Calculated properties

Calculations on CdZn2Te3 [Cc, monoclinic] with r2SCAN+rVV10 yield a C44 of 18.0 GPa, a C55 of 17.6 GPa, a C66 of 22.9 GPa, a C15 of 7.4 GPa, a C25 of -6.9 GPa and a C35 of 0.2 GPa. With DFT (r2SCAN), we obtain for Hf3Fe4P4 [Immm, orthorhombic] an average Bader charge of Hf of 1.67 e, an average Bader charge of Fe of 0.19 e and an average Bader charge of P of -1.44 e. With DFT (r2SCAN), we obtain for orthorhombic Cu8SiS6 an effective mass of holes in the c direction of 1.7 m_e, a m*_h,b of 1.8 m_e and a hole effective mass along a of 3.1 m_e. Calculations on Na3Y3PaS8 [R-3m, rhombohedral] with DFT (r2SCAN) yield a m_h (∥ ab) of 44 m_e. Calculations on CrNi4Zn3 [P4/mmm, tetragonal] with DFT (r2SCAN) yield an average Bader charge of Cr of 0.67 e, an average Bader charge of Ni of -0.33 e and an average Bader charge of Zn of 0.21 e. With DFT (r2SCAN), we obtain for Li8PbSn2 [R-3m, rhombohedral] an average Bader charge of Li of 0.85 e, an average Bader charge of Pb of -2.69 e and an average Bader charge of Sn of -2.05 e. With DFT (r2SCAN), we obtain for Cs4CaMg3F12 [R-3m, rhombohedral] a shear modulus of 26.4 GPa, a Young's modulus E of 67.5 GPa, a Poisson ratio of 0.28, a theoretical density of 4.32 g/cm^3, a modulus of hydrostatic compression of 50.4 GPa and a universal anisotropy index (5G_V/G_R + K_V/K_R − 6) of 0.10. Calculations on Cu5Zn4In [P4/mmm, tetragonal] with DFT (r2SCAN) yield a shear modulus of 41.5 GPa, a Young's modulus E of 112 GPa, a Poisson ratio of 0.35, a theoretical density of 8.69 g/cm^3, a modulus of hydrostatic compression of 125 GPa and a universal anisotropy index (5G_V/G_R + K_V/K_R − 6) of 5.0.